DFT results

| crystal | symmetry | case | theory | net spin within the atom's Voronoi cell [electrons] |
|---|---|---|---|---|
| monoclinic HfO2 | P21/c | Sr on Hf's site next to W on Hf's site, charge -2, spin 1, about C1 symmetry, nucleus: Hf with 7 O at 1.95 to 2.35 Å, 3.43 Å from the atom with the most spin | DD-PBE0 on HSE06 geometries | 0.016 |